First-principles data

ScZr₂Si₃ [Cmcm] by DFT (PBE) => magnetic moment 0.00 μ_B/atom
OH2Cl2 [Cm] by rev-vdW-DF2 => magnetic moment 0.00 μ_B/atom
CsKPb₂F₆ [Fm3̄m] by r2SCAN meta-GGA => magnetic moment 0.00 μ_B/atom
strontium fluorosilicate (SrSiF₆) [Fm3̄m] by r²SCAN0 => magnetic moment 0.00 μ_B/atom
NaCu₂S₂ [P3̄m1] by r2SCAN meta-GGA => magnetic moment 0.00 μ_B/atom
Li₂SiAs₂ [P4̄m2] by r2SCAN meta-GGA => magnetic moment 0.00 μ_B/atom
Cs₅GdO₃S [P1] by DFT (PBE) => magnetic moment 0.70 μ_B/atom
Zr₃Ru [Pm3̄n] by DFT (PBE) => magnetic moment 0.00 μ_B/atom
U₂VC₃ [R3̄m] by r2SCAN meta-GGA (remark: the magnetic order is undecided) => magnetic moment 0.00 μ_B/atom
lithium aluminum disulfide (LiAlS₂) [Pna2₁] by r2SCAN meta-GGA => magnetic moment 0.00 μ_B/atom
KReN₂ [P6₃/mmc] by r²SCAN+rVV10 => magnetic moment 0.00 μ_B/atom
EuCdSb₂ [I4/mmm] by r²SCAN+rVV10 => magnetic moment 0.00 μ_B/atom
K₂ZnSiO₄ [Pc] by r2SCAN meta-GGA => magnetic moment 0.00 μ_B/atom
TiFe₇Si₂ [R3̄m] by r²SCAN+rVV10 => magnetic moment 0.99 μ_B/atom
RhSbO₄ [Cmmm] by r2SCAN meta-GGA => magnetic moment 0.00 μ_B/atom
KSmGeSe4 [P21] by r2SCAN meta-GGA (remark: 4f moments left out) => magnetic moment 0.00 μ_B/atom